First-principles data

According to B3LYP-D4/C-PCM with no outer waters, the [Ni(C3H5NO2S)(H2O)3] species in an aqueous medium (octahedral, triplet, ligand bound by 1 amine N, 1 carboxyl O and 1 thiol S; ligand, in any protonation state: L-cysteinate) has a Ni–N(amine) distance of 2.084 Å, a Ni–O coordination distance for the bound carboxyl group of 2.088 Å, a bond length from Ni to the ligand's thiol S of 2.403 Å, a min. Ni–water bond length of 2.140 Å and a longest Ni–O(H2O) bond of 2.169 Å.